Simulation summary

formula, case, functional, remark, result
"NH₂/NH-terminated amorphous Si₃N₄ (4.3 NH₂/nm², 4.3 NH/nm²)", "reaction [C6H4S]H* + RuO4 → [C6H4S]ORuO2(OH)* at a full inhibitor layer of benzenethiol (bound by PhSH + NH2* → C6H5S* + NH3; 3.4 per nm²), less one molecule per cell,, cell footprint 1.16 nm²", HSE06-D3(BJ)//r²SCAN+rVV10, not checked against measurements; its edge-sharing tetrahedra may be unusually reactive; one patch of a glass that a learned potential made; the slab has a lower form, "reaction energy with the products still adsorbed, referenced to the separated reactants -2.29 eV"
bare Ru(0001), "reaction MoCl5 → MoCl4* + Cl* at a full inhibitor layer of butanal (bound by butanal → C4H7O* + ½ H2; 3.8 per nm²), less one molecule per cell,, 1.57 nm² cell", optB88-vdW//r²SCAN+rVV10, "not checked against measurements; the inhibitors move aside, over an unknown barrier", "reaction energy with the products still adsorbed, referenced to the separated reactants -3.67 eV"
fluorinated silicate glass (SiOF) containing 7 at.% F (Si₃₆F₈O₆₈ cell), "reaction Si-F + HCl → Si-Cl + HF of one molecule with one Si-F bond, for one representative 1.58 Å bond, attacked Si with Si–F 1.58 Å and Si–O 1.60, 1.60 and 1.62 Å, leaving F bonded to 1 Si", PBE0-D3(BJ) on r²SCAN+rVV10 geometries, the same calculation in r2SCAN+rVV10 missed its lab check on reaction energies; the glass is a bond-switching model, E(reacted glass) + E(gas-phase by-product) − E(pristine glass) − E(gas-phase reactant) 0.53 eV
conversion of adsorbed CH₂CH and adsorbed oxygen into adsorbed CH₂C and adsorbed OH on Rh(211), -, rev-vdW-DF2, not checked against measurements, "reaction energy E_rxn, non-interacting separate adsorbates -0.52 eV"
bare Si₀.₅Ge₀.₅(100) slab whose surface dimers are buckled with p(2×2) periodicity, "reaction SiH2Cl2 → SiH2Cl* + Cl*, cell footprint 1.22 nm²", rev-vdW-DF2//r²SCAN+rVV10, not checked against measurements; one random arrangement of the alloy, "reaction energy with the products still adsorbed, referenced to the separated reactants -1.61 eV"
amorphous HfO₂ film surface with an areal OH density of 6.7/nm², "reaction O-[C5H13O2Si]* + MoO2Cl2 → O-MoOCl2(O[C5H13O2Si])* at a full inhibitor layer of trimethoxy(propyl)silane (bound by Si(nPr)(OMe)3 + H* → SiC5H13O2* + CH4O; 2.5 per nm²), cell footprint 1.19 nm²", HSE06-D3(BJ)//r²SCAN+rVV10, not checked against measurements; one patch of a glass that a learned potential made, "reaction energy with the products still adsorbed, referenced to the separated reactants -0.40 eV"
the reaction SiCl2F* → SiClF* + Cl* on Si-terminated hexagonal MoSi2(10-11), -, rev-vdW-DF2, not checked against measurements, "reaction energy E_rxn, non-interacting separate adsorbates -0.66 eV"
OH-covered a-InGaZnO₄ with 6.9 OH nm⁻², "reaction O-GaEt2* + H2O → O-GaEt(OH)* + C2H6 (co-reactant's ligand exchange; following O-H* + GaEt3 → O-GaEt2* + C2H6; the grafted Ga is bonded to two O of the surface), cell cross-section 1.16 nm² parallel to the surface", RPBE//r²SCAN+rVV10, not checked against measurements; one patch of a glass that a learned potential made, "net reaction energy including product desorption, from separated reactants to separated products -1.16 eV; reaction energy at the most stable site found, from separated reactants to separated products -1.43 eV; energy of the adsorbed products relative to the separated reactants, before desorption -0.92 eV; desorption energy of the gaseous product -0.24 eV"
a-Ta₂O₅, "reaction Ta-O + HF → Ta-F + H-O of one molecule with one Ta-O bond, attack at the Ta of one TaO6 unit, 2.07 Å bond taken as typical, leaving O shared by 3 Ta at 106° and 106° to this bond", r²SCAN on r²SCAN+rVV10 geometries, the same calculation in r2SCAN+rVV10 missed its lab check on reaction energies; a learned potential made the glass; other bonds change too; the search is unsure in glasses with a metal; the attacked bond doesn't fully break, reaction energy relative to the gas-phase molecule and the pristine glass (negative = exothermic) 0.60 eV
reaction Mo((CH3)3CN)2(N(CH3)2)2(NH)* → Mo((CH3)3CN)2(N(CH3)2)(NH)* + N(CH3)2* on Mo/N-terminated β-Mo2N(001), -, rev-vdW-DF2, this method puts whole depositions too far uphill; the program warned about an electronic state, "reaction energy E_rxn, non-interacting separate adsorbates -1.59 eV"
"decomposition CH₂CO* → CH₂C* + O* over Si-terminated IrSi(011), indexed with b < a < c", -, rev-vdW-DF2, not checked against measurements, "reaction energy E_rxn, non-interacting separate adsorbates 0.86 eV"
AlFI₂* → AlI₂* + F* on Al/Co-terminated CoAl(110), -, r²SCAN+rVV10//rev-vdW-DF2, this method puts whole depositions too far uphill; an adsorbate has partly split; a bond is so stretched that an adsorbate may be little more than its pieces; the slab's lower magnetic state isn't used, "reaction energy E_rxn, non-interacting separate adsorbates 1.07 eV"
the reaction CH3CHCH* → CH3CCH* + H* on Ru/Si-terminated CsCl-type RuSi(110), -, r²SCAN+rVV10//rev-vdW-DF2, not checked against measurements, "reaction energy E_rxn, non-interacting separate adsorbates 0.57 eV"
CHCC(ads) → CCC(ads) + H(ads) on Al-terminated θ-phase CuAl₂(001), -, optB88-vdW//rev-vdW-DF2, not checked against measurements; the surface itself rearranges, "reaction energy E_rxn, non-interacting separate adsorbates 0.85 eV"
"loss of one H atom from adsorbed CHNH to the surface, forming HCN* and H*, on Si-terminated Mo₃Si(110)", -, r²SCAN+rVV10//rev-vdW-DF2, not checked against measurements, "reaction energy E_rxn, non-interacting separate adsorbates 0.36 eV"
(111) surface of platinum carrying 8.4 F per nm² on the terrace, "etch step *PtF5 + *F → PtF6(g) (the Pt is an adatom, and takes F from the terrace), simulation cell with a 1.07 nm² cross-section parallel to the surface", rev-vdW-DF2//r²SCAN+rVV10, not checked against measurements; its electronic state is in doubt; the initial surface has a lower form; the open-shell product is less sure, ΔE to the separated products 2.03 eV
(0001)-oriented cobalt with a clean surface, "etch step CCl4(g) → CCl3 (on 2 Co) + Cl (on 3 Co), where the CCl3 is held only through its Cl, with no bond from its C to the surface (CCl4 breaking its C-Cl bond), simulation cell with a 0.84 nm² cross-section parallel to the surface", rev-vdW-DF2//r²SCAN+rVV10, not checked against measurements; a far lower form of the product probably exists; a structure isn't fully relaxed, ΔE from the separated reactants to the product -1.27 eV
CH₂NH* → CHNH* + H* on N/Ti-terminated TiN(100), -, RPBE//rev-vdW-DF2, not checked against measurements, "reaction energy E_rxn, non-interacting separate adsorbates 0.79 eV"
splitting of surface-bound C₂H₆ into 2 surface-bound CH₃ fragments on silicon-terminated NiSi₂(111), -, RPBE//rev-vdW-DF2, not checked against measurements, "reaction energy E_rxn, non-interacting separate adsorbates -0.77 eV"
the reaction H2* → 2 H* on Si/Ti-terminated Ti5Si3(0001), -, r²SCAN+rVV10//rev-vdW-DF2, "not checked against measurements; run without spin, with rev-vdW-DF2's change with spin added; the program warned about an electronic state", "reaction energy E_rxn, non-interacting separate adsorbates -2.49 eV"
"fluorinated monoclinic ZrO2(-111), with 18.0 F per nm²", "etch step *ZrF4 + *O + HF(g) + H2O(g) → *ZrF4-F + *O-H + H2O(g) (HF splitting its H-F bond over ZrF4 and O, with H2O as the proton's relay), at a site with one Zr that starts bonded to O at 1.97, O at 1.99, O at 2.24, F at 2.02, F at 2.07, F at 2.16 and F at 2.36 Å, 1.33 nm² cell", HSE06-D3(BJ)//r²SCAN+rVV10, "not checked against measurements; the surface is metastable, as it has a lower form", reaction energy ΔEr (free reactants → free products) 0.52 eV
the reaction Ni(CH3N(CH3)CH2C(CH3)O)* → Ni* + CH3N(CH3)CH2C(CH3)O* on Ni(111), -, r²SCAN+rVV10//rev-vdW-DF2, this method puts whole depositions too far uphill, "reaction energy E_rxn, non-interacting separate adsorbates 0.16 eV"
H-terminated Si₀.₇₅Ge₀.₂₅(001)-(2×1) at the in-plane lattice parameter of Si (−1.0% strain), "reaction H(g) + H* → H2(g) (abstraction by a radical) at a surface Si atom, cell cross-section 2.36 nm² parallel to the surface", ωB97M-V//r²SCAN+rVV10 with a CCSD(T) cluster correction, not checked against measurements; one random arrangement of the alloy, "net reaction energy including product desorption, from separated reactants to separated products -1.04 eV; energy of the adsorbed products relative to the separated reactants, before desorption -1.06 eV; desorption energy of the gaseous product 0.03 eV"
the reaction Nb(N(CH3)2)3* → Nb(N(CH3)2)2* + N(CH3)2* on Si-terminated NbSi2(10-12), -, rev-vdW-DF2, this method puts whole depositions too far uphill, "reaction energy E_rxn, non-interacting separate adsorbates -0.46 eV"